compound; space group; case; functional; remark; VBM depth below vacuum [eV]
(0001)-oriented trigonal Sr3Mg2Cu2Sb4 surface; P-3m1, No. 164; outermost layer Mg, subsurface Sb, from the bulk band edges; r²SCAN+rVV10; -; 3.07
ZnTiN2; Pna21; (010) surface, ending in ZnTiN2 over ZnTiN2, pattern: 2 of 2 that end so, from the bulk band edges; r²SCAN; -; 4.79
(010)-oriented monoclinic AlVW2O8 surface; P2/c, No. 13; outermost layer 4 O, subsurface AlV, from the bulk band edges; r²SCAN+U; -; 4.89
(01-1)-oriented triclinic BiZrO4 surface; P-1, No. 2; outermost layer O, subsurface O and O, from the bulk band edges; r²SCAN; -; 6.16
(110)-oriented tetragonal Cs3MgH5 surface; I4/mcm, No. 140; outermost layer Cs, subsurface 2 H, from the bulk band edges; r²SCAN; -; 3.15
KBiP2S6; P21; (001) surface, ending in half a plane of K over S, from the bulk band edges; HSE; -; 5.38
(11-1)-oriented monoclinic MgB2S4O16 surface; C2/c, No. 15; outermost layer O, subsurface O, O, S and MgO, from the bulk band edges; HSE; -; 10.86
(010)-oriented triclinic Hf3TiO8 surface; P-1, No. 2; outermost layer 2 O, subsurface 2 O and 2 Hf, from the bulk band edges; r²SCAN; -; 7.60
BaZn2V2O8; P-3; (10-10) surface, ending in half a plane of Ba over O, from the bulk band edges; HSE; -; 7.54
(110)-oriented monoclinic Rb3BAs2 surface; C2/c, No. 15; outermost layer RbAs, subsurface Rb, from the bulk band edges; r²SCAN+rVV10; -; 3.02
Ti3Ni4Sb4; I-42m; (101) surface, ending in Sb over Ni, from the bulk band edges; r²SCAN; -; 4.88
Bi2Pt2O7; Fd-3m; (100) surface, ending in half a plane of Bi2Pt2 over O, from the bulk band edges; HSE; -; 5.12
(101)-oriented tetragonal LaOF surface; -; outermost layer OF, subsurface La, from the bulk band edges; HSE; -; 6.63
(0001)-oriented rhombohedral Ag2MnTeO6 surface; R3, No. 146; outermost layer Ag, subsurface 3 O and Mn, from the bulk band edges; HSE; -; 5.92
AgCoF3; R-3c; (01-12) surface, ending in AgF over F, from the bulk band edges; HSE; -; 6.62
(110)-oriented monoclinic YScGeO5 surface; C2/c, No. 15; outermost layer O, subsurface YGeO, from the bulk band edges; HSE; -; 7.23
(111)-oriented cubic Tm2O3 surface; Ia-3, No. 206; outermost layer 3 O, subsurface 3 O and 3 O, from the bulk band edges; r²SCAN; 4f levels left out; 6.40
(001)-oriented monoclinic LaP5 surface; P2_1/m, No. 11; outermost layer La, subsurface 2 P, from the bulk band edges; HSE; -; 3.70
(110)-oriented cubic Cs2PoI6 surface; Fm-3m, No. 225; outermost layer half a plane of I, subsurface Cs2PoI2, from the bulk band edges; HSE; -; 6.66
(104)-oriented tetragonal Be(H2PO2)2 surface; P4_12_12, No. 92; outermost layer H, subsurface H4O, from the bulk band edges; HSE; -; 7.89
SrSnSi3O9; P-6c2; (0001) surface, ending in half a plane of SrSn over 3 O, from the bulk band edges; r²SCAN; -; 6.65
Cs3NaPb4; Cmcm; (110) surface, ending in 2 Cs over Pb, from the bulk band edges; HSE; -; 2.33
CrN; Immm; (011) surface, ending in half a plane of Cr over N, from the bulk band edges; r²SCAN; -; 4.23
(010)-oriented orthorhombic PtSnS surface; Pca2_1, No. 29; outermost layer S, subsurface Pt, from the bulk band edges; r²SCAN; -; 5.87
(010)-oriented orthorhombic MgHg2S3 surface; Cmc2_1, No. 36; outermost layer S, subsurface MgHg2S2, from the bulk band edges; HSE; -; 6.60
Ag2MgInF7; Imma; (011) surface, ending in half a plane of F over F and F, from the bulk band edges; r²SCAN; -; 6.82
Sr6YMn(BO3)6; P-1; (3-10) surface, ending in 2 O over O, from the bulk band edges; r²SCAN+U; -; 5.05
Ag2CdGeTeSe3; Cm; (110) surface, ending in half a plane of Cd over Te, from the bulk band edges; r²SCAN+rVV10; -; 5.04
β-GeS2; P21/c; (001) surface, ending in 3 S over 2 S, from the bulk band edges; HSE; -; 7.13
(101)-oriented marcasite-type RuP2 surface; Pnnm, No. 58; outermost layer P, subsurface Ru, from the bulk band edges; r²SCAN; -; 5.15
(101)-oriented Ruddlesden–Popper Sr3Ti2O7 surface; -; outermost layer half a plane of O, subsurface TiO, O and Sr, from the bulk band edges; HSE; -; 5.99
(010)-oriented monoclinic Na3AlH6 surface; P2_1/c, No. 14; outermost layer H, subsurface H and NaH, from the bulk band edges; HSE; -; 5.77